Calculated properties

compound  symmetry  case  method  remark  result
ZrSn2F8  C2/m  -  r²SCAN+rVV10  -  mean atomic volume 13.5 Å³ per atom
C₂₆H₃₀Cl₂F₂N₄O₂Pd  P1̄  -  r²SCAN+rVV10 shifted to the HSE06 gap  -  threshold energy for direct absorption of 1 per micrometer 3.94 eV; calculated absorption edge offset above Eg 0.04 eV; threshold energy for direct absorption of 10 per micrometer 4.47 eV; linear absorption coefficient (direct transitions, 589 nm) 0.00 per μm; ideal solar cell efficiency for a 0.5 μm thick absorber with direct absorption only 0.1 %
Y3CoAu  C2/m  -  r²SCAN  -  Y 4d PDOS per atom integrated over occupied states 2.1; occupied Y 4d band center relative to the Fermi level -1.68 eV; Co 3d PDOS per atom integrated over occupied states 7.9; occupied Co 3d band center relative to the Fermi level -1.80 eV; Au 5d PDOS per atom integrated over occupied states 9.6; occupied Au 5d band center relative to the Fermi level -5.06 eV
bismuth fluoride (Bi₂F₇)  P2₁/m  -  r²SCAN+rVV10  -  enthalpy of formation -2.42 eV per atom
intermetallic BaZnSn  P6₃/mmc  -  r²SCAN  metallic, and in good metals electrons carry most of the heat  carrier thermal conductivity at 300 K according to the Wiedemann–Franz law 9.7 W/mK; B/G 1.36; P-wave velocity VP 3.74 km s⁻¹; transverse wave speed cT 2.28 km s⁻¹; mean sound speed 2.52 km s⁻¹; Debye temperature θD 237 K; amorphous limit of the lattice thermal conductivity 0.46 W/mK
intermetallic Ca₃Ga₂Sn₄  C2/m  -  r²SCAN  -  reflectance (λ = 450 nm) 54 %; reflectance (λ = 550 nm) 52 %; reflectance (λ = 633 nm) 48 %; reflectance (λ = 650 nm) 48 %
Ba2Cr2Ti4O13  C2/m  -  r²SCAN+U  -  electron effective mass me* along the b direction 2.4 m₀
RaMnO2  P3121  -  r²SCAN+U  -  net magnetization 0.00 μB/atom
V₄Mn₂Ba₃O₁₄F₂  C2/m  -  r²SCAN+U  -  average net Bader charge per Ba atom 1.68 e; average net Bader charge per Mn atom 1.64 e; average net Bader charge per V atom 2.25 e; average net Bader charge per O atom -1.12 e; average net Bader charge per F atom -0.84 e
Ta₆MnC₃S₆  C2/m  -  r²SCAN  -  N(EF) including spin-orbit coupling 0.24 per eV per atom; cohesive energy with SOC 6.60 eV per atom
cobalt rhodium sulfide (Co₂RhS₄)  Imma  -  r²SCAN  -  electron effective mass for density of states calculations 1.9 m₀; conduction-band effective DOS at 300 K 6.3e+19 cm⁻³; splitting between the lowest CB and the next like-spin CB 0.00 eV; mh* 1.1 m₀; hole density-of-states effective mass 2.1 m₀; effective density of states at the valence band edge at 300 K 7.7e+19 cm⁻³
intermetallic La₆Cu₂Ag  Immm  -  r²SCAN  -  DOS(EF) 1.12 per eV per atom
CsIrWO6  Imma  -  r²SCAN  -  mean atomic volume 14.9 Å³ per atom
barium tantalum selenide (Ba₃Ta₂Se₈)  P2  -  r²SCAN+rVV10  -  Ba 5p PDOS per atom integrated over occupied states 6.0; mean energy of the filled barium 5p states measured from the valence band edge -13.07 eV; Ta 5d PDOS per atom integrated over occupied states 3.7; Se 4p PDOS per atom integrated over occupied states 4.8; mean energy of the filled selenium 4p states measured from the valence band edge -2.44 eV
intermetallic Ba₃In₃Sn  C2/m  -  r²SCAN  -  Ba 5p PDOS per atom integrated over occupied states 6.0; occupied Ba 5p band center relative to the Fermi level -14.19 eV; In 5s PDOS per atom integrated over occupied states 1.5; occupied In 5s band center relative to the Fermi level -5.03 eV; In 5p PDOS per atom integrated over occupied states 2.6; occupied In 5p band center relative to the Fermi level -1.58 eV
La2VIr3P4  P-4m2  193Ir Mössbauer spectrum  r²SCAN  -  ⟨δ⟩ relative to Ir metal 0.15 mm/s